{"compound": "GeSi2N4", "space_group": "P21/m", "system": "neutral N vacancy (site 3 of 4), 28-atom cell, from the pure elements", "method": "DFT (PBE)", "remark": "doubtful: it includes the strain energy of another functional's geometry", "E_f [eV]": 5.08}
{"compound": "β-LiPb", "system": "point defect V_{Pb}⁰, Pb-rich environment, 32 atoms per supercell", "method": "PET-OMAD-S (machine-learned potential)", "E_f [eV]": 0.65}
{"compound": "HfZr₂N₃", "space_group": "#8", "system": "point defect V_{N}⁰ (site 1 of 6), relative to the pure elements, supercell of 36 atoms", "method": "SevenNet-0 (machine-learned potential)", "E_f [eV]": 3.26}
{"compound": "Y₃Sc₂InP₆", "space_group": "#156", "system": "point defect V_{Y}⁰ (site 3 of 3), relative to the pure elements, supercell of 48 atoms", "method": "r2SCAN+D3(BJ)-ATM", "E_f [eV]": 6.81}
{"compound": "SrI2", "space_group": "Pnma", "system": "neutral Sr vacancy, 24-atom cell, Sr-rich", "method": "SevenNet-0 (machine-learned potential)", "E_f [eV]": 4.64}
{"compound": "Fe₆PtNi", "space_group": "#123", "system": "point defect Pt_{Ni}⁰, relative to the pure elements, supercell of 32 atoms", "method": "SevenNet-l3i5 (machine-learned potential)", "remark": "doubtful: it relaxed to a cell whose proportions differ from the given one's by over 8%", "E_f [eV]": 0.31}
{"compound": "Mg2CdZnO4", "space_group": "R-3m", "system": "neutral Zn vacancy, 32-atom cell, from the pure elements", "method": "DFT (PBEsol)", "E_f [eV]": 5.35}
{"compound": "Ti₂HfCN₂", "space_group": "#156", "system": "point defect V_{Ti}⁰ (next to 3 C and 3 N), relative to the pure elements, supercell of 24 atoms", "method": "PET-OMat-S (machine-learned potential)", "E_f [eV]": 5.35}
{"compound": "Hf3ZrO8", "space_group": "Amm2", "system": "neutral Zr interstitial, 24-atom cell, from the pure elements", "method": "DFT (PBE)", "remark": "doubtful", "E_f [eV]": 4.11}
{"compound": "In₃Ga₂As₅", "space_group": "#8", "system": "point defect Ga_{In}⁰ (site 3 of 3), relative to the pure elements, supercell of 30 atoms", "method": "DFT-LDA", "remark": "doubtful: it includes the strain energy of another functional's geometry", "E_f [eV]": 0.11}
{"compound": "SnGeSi2O8", "space_group": "Cmm2", "system": "neutral Si vacancy (site 2 of 2), 24-atom cell, from the pure elements", "method": "DFT (PBEsol)", "E_f [eV]": 13.91}
{"compound": "quaternary Heusler VFeCoAl", "space_group": "F-43m", "system": "neutral Co vacancy, 32-atom cell, from the pure elements", "method": "DFT (r2SCAN)", "remark": "doubtful", "E_f [eV]": 1.17}
{"compound": "1T-platinum diselenide", "system": "point defect V_{Pt}⁰, -2% biaxial (0001) strain, 27-atom supercell, Se-rich conditions", "method": "SevenNet-0 (machine-learned potential)", "remark": "doubtful: it includes the strain energy of another functional's geometry", "E_f [eV]": 0.44}
{"compound": "Sn3Si2", "space_group": "Cm", "system": "neutral Sn vacancy (site 1 of 6), 30-atom cell, Si-rich", "method": "PET-OMat-S (machine-learned potential)", "E_f [eV]": 2.36}
{"compound": "3R-LaCuO₂", "system": "point defect La_{Cu}⁰, relative to the pure elements, supercell of 32 atoms", "method": "DFT (r2SCAN)", "remark": "doubtful: it includes the strain energy of another functional's geometry", "E_f [eV]": -0.06}
{"compound": "Rb", "space_group": "Im-3m", "system": "neutral Rb vacancy, 32-atom cell, from the pure elements", "expt.": "Rb (Im-3m): vacancy formation energy = 0.27 eV", "method": "DFT (PBEsol)", "E_f [eV]": 0.28}
{"compound": "rutile rhodium dioxide", "system": "point defect V_{Rh}⁰, O-rich environment, 24 atoms per supercell", "method": "SevenNet-l3i5 (machine-learned potential)", "E_f [eV]": 3.15}
{"compound": "Hf2Ti3CN4", "space_group": "R-3m", "system": "neutral Hf-on-Ti antisite (site 1 of 2), 40-atom cell, from the pure elements", "method": "DFT (PBEsol)", "E_f [eV]": 0.01}
{"compound": "Rb2Bi3", "space_group": "Fmmm", "system": "neutral Bi vacancy (6-fold site), 30-atom cell, Bi-rich", "method": "DFT-LDA", "remark": "doubtful: it includes the strain energy of another functional's geometry", "E_f [eV]": 1.02}
{"compound": "Ti3MoSi2C6", "space_group": "C2", "system": "neutral C vacancy (site 1 of 3), 36-atom cell, from the pure elements", "method": "PET-OMat-S (machine-learned potential)", "E_f [eV]": 1.17}
{"compound": "WMoN₂", "space_group": "#156", "system": "point defect V_{N}⁰ (site 3 of 4), relative to the pure elements, supercell of 32 atoms", "method": "DFT (PBEsol)", "E_f [eV]": 1.57}
{"compound": "MgZnSSe", "space_group": "P3m1", "system": "neutral Mg interstitial, 48-atom cell, from the pure elements", "method": "MACE-MPA-0 (machine-learned potential)", "E_f [eV]": 0.53}
{"compound": "lithium hydrosulfide", "space_group": "#26", "system": "point defect V_{H}⁰ (site 1 of 2), relative to the pure elements, supercell of 24 atoms", "method": "SevenNet-0 (machine-learned potential)", "E_f [eV]": 1.16}
{"compound": "RuPdSi₄", "space_group": "#166", "system": "point defect V_{Ru}⁰, relative to the pure elements, supercell of 24 atoms", "method": "DFT (PBE)", "E_f [eV]": 1.64}
{"compound": "MgHgZn₃S₅", "space_group": "#8", "system": "point defect Hg_{Zn}⁰ (site 3 of 3), relative to the pure elements, supercell of 30 atoms", "method": "DFT (PBEsol)", "E_f [eV]": 1.28}
{"compound": "HfZrTi₂O₈", "space_group": "#82", "system": "point defect V_{O}⁰ (site 1 of 2), relative to the pure elements, supercell of 24 atoms", "method": "DFT (PBEsol)", "E_f [eV]": 5.64}
{"compound": "CoPtNi", "space_group": "#156", "system": "point defect V_{Ni}⁰, relative to the pure elements, supercell of 27 atoms", "method": "DFT (PBEsol)", "E_f [eV]": 1.72}
{"compound": "Mo₃SSe₃Te₂", "system": "point defect V_{Mo}⁰ (next to 2 S, 2 Se and 2 Te) in a sheet, relative to the pure elements, supercell of 27 atoms", "method": "DFT (PBEsol)", "E_f [eV]": 5.02}
{"compound": "Hf2S", "space_group": "P63/mmc", "system": "neutral S vacancy, 24-atom cell, S-rich", "method": "MACE-MPA-0 (machine-learned potential)", "E_f [eV]": 4.12}
{"compound": "4H-barium ruthenate", "space_group": "#194", "system": "point defect V_{Ba}⁰ (site 1 of 2), relative to the pure elements, supercell of 40 atoms", "method": "PET-OMat-S (machine-learned potential)", "E_f [eV]": 5.21}
{"compound": "PbCd₂SeTe₂", "space_group": "#8", "system": "point defect V_{Cd}⁰ (site 4 of 4), relative to the pure elements, supercell of 36 atoms", "method": "DFT (PBEsol)", "E_f [eV]": 1.90}
{"compound": "SnBi", "space_group": "#44", "system": "point defect V_{Bi}⁰, +2.4% biaxial (100) strain, 32-atom supercell, Sn-rich conditions", "method": "DFT (r2SCAN)", "remark": "doubtful: it includes the strain energy of another functional's geometry", "E_f [eV]": 0.77}